K4AgCl5 (space group R-3m, No. 166)
functional: SevenNet-l3i5 (machine-learned potential)
elastic constant C11: 20.16 GPa
elastic constant C12: 22.77 GPa
elastic constant C13: 14.38 GPa
elastic constant C33: 29.56 GPa
elastic constant C44: 8.85 GPa

Sr2PbS4 (space group P21/m), on the lattice of Sr2GeS4
functional: rev-vdW-DF2
calculated band gap: 0.96 eV

NaAgLiRhH6 (space group F-43m, No. 216)
functional: PBEsol
transverse speed of sound in a polycrystal: 2.667 km/s
elastic Debye temperature: 430.3 K

BiSeI (space group C2/m)
functional: MS-PBEl
remark: doubtful: it includes the strain energy of another functional's geometry
formation energy: -0.35 eV per atom
experimental value: BiSeI (Pnma): formation enthalpy = -27.2 kcal/mol, or -0.393 eV/atom (vapour pressure measurement)

NaNCO (space group R3m, No. 160), under 5 GPa pressure
functional: r2SCAN+rVV10
calculated smallest direct gap: 5.279 eV

Li4Co (space group I4/m)
functional: PBEsol
magnetic moment: 0.25 μB per atom

TiRuO3 (space group R-3, No. 148)
functional: PBEsol
volume: 10.2 Å³ per atom

Ti3NiCu8 (space group P-3m1, No. 164)
functional: PBEsol
bulk modulus: 152 GPa

Cd3Be2SeTe4 (space group I-4m2, No. 119)
functional: PBEsol
hole mass (harmonic mean over directions): 0.215 m_e
shear modulus (Hill average): 19.56 GPa
Young's modulus (Hill average): 51.89 GPa
elastic constant C11: 78.49 GPa
elastic constant C12: 27.26 GPa

SrPdGa3 (space group I4mm, No. 107)
functional: PBEsol
bulk modulus: 72 GPa

Y3IrAg2 (space group P-3m1, No. 164)
functional: r2SCAN
resistivity times mean free path, ρλ (along c): 12.67 10⁻¹⁶ Ω m²

Ru4CoNi5 (space group P2/m, No. 10)
functional: r2SCAN
remark: doubtful
transverse speed of sound in a polycrystal: 3.404 km/s
elastic Debye temperature: 492.9 K

V2MoRu (space group Fm-3m, No. 225)
functional: PBEsol
volume: 13.5 Å³ per atom

SnC2N4 (space group Pn-3m, No. 224)
functional: PBEsol
formation energy: 0.36 eV per atom

InAl2N3 (space group Imm2, No. 44), +2.4% isotropic strain within the (001) plane
functional: HSE06
calculated smallest direct gap: 2.970 eV

AgGaSTe (space group I2_12_12_1, No. 24), lattice parameters set to AgInSTe values
functional: GW (G0W0 from PBEsol)
calculated band gap: 0.88 eV

Lu4C2SSe (space group P-6m2, No. 187)
functional: HSE06
remark: doubtful
calculated smallest direct gap: 1.098 eV

Ca3BPO3 (space group P6_3/mmc, No. 194)
functional: r2SCAN+D4
remark: doubtful
hole mass (harmonic mean over directions): 1.528 m_e

Sn2PbSi5 (space group Cm, No. 8)
functional: MACE-MPA-0 (machine-learned potential)
formation energy: 0.20 eV per atom

LaRh2ZnIn2 (space group Cccm)
functional: r2SCAN
highest zone-centre vibration of the computed cell: 243.9 cm⁻¹

Cu6TaVS8 (space group P-4m2, No. 115)
functional: HSE06
volume: 20.9 Å³ per atom

Zr2MoAu (space group P4/mmm)
functional: PBEsol
volume: 18.6 Å³ per atom

Li2ScAlO4 (space group I-42m, No. 121)
functional: HSE03
calculated smallest direct gap: 6.562 eV

AlCu (space group Cm, No. 8)
functional: WC
density of states within about 0.2 eV of the Fermi level: 0.218 states/eV per atom